Simulation summary

- Si: silicon with 1 As added and 3 Si removed, in charge state −1, structure 64e0c0: PBEsol energy relative to the initial configuration -0.57 eV
- MoS2: monolayer MoS2 with 1 C and 1 H added, and 3 S removed, structure 5267a7: PBEsol energy relative to the initial configuration 0.54 eV
- defective AlN (Δn_B = +1, Δn_Sc = +1, Δn_H = +1, Δn_Al = −2, q = −1, config. 09539b): PBEsol energy relative to the initial configuration -2.12 eV
- Cu: the Cu(111) surface with 2 Si and 2 H added, structure 465629: DFT (r2SCAN) energy relative to the initial configuration -0.50 eV
- HfO2: monoclinic HfO2 with 1 Al and 1 N added, and 1 Hf and 2 O removed, in charge state −2, structure 74cc89: PBEsol energy relative to the initial configuration 0.38 eV
- SiC: 4H-SiC with 2 Al, 1 C and 1 N added, and 2 Si removed, in charge state −2, structure 6a67b8: PBEsol energy relative to the initial configuration -3.20 eV
- Al2O3: α-Al2O3 with 1 C, 1 Mg and 2 H added, and 2 Al removed, in charge state +2, structure 6c7ba2: DFT (r2SCAN) energy relative to the initial configuration -0.33 eV
- SiO2: α-quartz with 1 F, 1 N and 3 H added, in charge state −1, structure 539f37: DFT (r2SCAN) energy relative to the initial configuration -1.19 eV
- GaN: GaN with 1 C, 1 Mg and 1 H added, and 2 Ga removed, in charge state +1, structure 38106a: PBEsol energy relative to the initial configuration -1.48 eV
- InSe: monolayer InSe with 3 O and 1 Se added, structure 0d969a: PBEsol energy relative to the initial configuration -5.73 eV
- TiN: the TiN(001) surface with 1 Hf, 1 N and 2 H added, structure fde39c: DFT (r2SCAN) energy relative to the initial configuration -0.40 eV
- Ru: the Ru(0001) surface with 1 B and 2 C added, structure 125d9e: PBEsol energy relative to the initial configuration -1.24 eV